{"compound": "ordered Ba0.5Sr0.5Mg2", "space_group": "F-43m, no. 216", "system": "neutral hydrogen interstitial, 24-site supercell, all Δμ = 0 relative to the elemental phases", "method": "hybrid DFT (HSE06)", "remark": "doubtful: it includes the strain energy of another functional's geometry", "ΔEf [eV]": -0.4}
{"compound": "I1 Nb1 O2", "space_group": "Pnma, no. 62", "method": "r²SCAN+D3(BJ)", "heat of formation [eV atom⁻¹]": -2.3}
{"compound": "Ba1 Co1 O5 Ta1", "space_group": "C2/c, no. 15", "system": "(010) surface plane, slab thickness = 9.5 Å", "method": "vdW-DF-C09", "conduction band minimum below the vacuum level [eV]": 4.4}
{"compound": "ordered Cu3In0.5Ga0.5", "space_group": "P-6m2, no. 187", "method": "optB86b-vdW", "D(E) averaged from about 0.4 eV below to about 0.4 eV above EF [states/eV per atom]": 0.314}
{"compound": "B1 Hf3 Se3", "space_group": "P21/m, no. 11", "system": "(010) surface plane, slab thickness = 8.9 Å", "method": "hybrid DFT (HSE06)", "calculated band gap Eg [eV]": 0.0}
{"compound": "Rh1 Ru5", "space_group": "R32, no. 155", "system": "(10-10) surface plane, slab thickness = 8.1 Å", "method": "r²SCAN+D3(BJ)", "D(E) averaged from about 0.2 eV below to about 0.2 eV above EF [states/eV per atom]": 1.403}
{"compound": "Al16 Rh7 Ti6", "space_group": "Fm-3m, no. 225", "system": "gold dopant on a rhodium site (site 1 of 2), 1 out of 7", "method": "PET-OMat-S (machine-learned potential)", "substitution energy E_sub [eV]": 0.9}
{"compound": "Ag1 Au1 Hf1", "space_group": "P4/mmm, no. 123", "system": "(110) surface plane, slab thickness = 5.0 Å", "method": "DFT (r2SCAN)", "average distance from each atom to its closest neighbor [angstrom]": 2.830, "separation of the film's two opposite outermost atomic planes [angstrom]": 2.772, "minimum nearest-neighbour distance [angstrom]": 2.797}
{"compound": "Eu2 O2 S1", "space_group": "P-3m1, no. 164", "system": "(11-20) surface plane, slab thickness = 3.8 Å", "method": "hybrid DFT (HSE06)", "remark": "doubtful: it includes the strain energy of another functional's geometry", "E_surf [J/m²]": 1.0}
{"compound": "Ru2 Y3 Zn1", "space_group": "P4/mmm, no. 123", "system": "(110) surface plane, slab thickness = 7.2 Å", "method": "HSEsol", "remark": "doubtful: it includes the strain energy of another functional's geometry", "E_surf [J/m²]": 1.6}
{"compound": "Al1 Lu1 Pt1", "space_group": "Pnma, no. 62", "system": "(100) surface plane, slab thickness = 10.0 Å", "method": "DFT (PBEsol)", "calculated band gap Eg [eV]": 0.0}
{"compound": "C1 Hf4 N4 Nb1", "space_group": "Cm, no. 8", "system": "neutral oxygen interstitial, 30-site supercell, all Δμ = 0 relative to the elemental phases", "method": "SevenNet-0 (machine-learned potential)", "ΔEf [eV]": -1.5}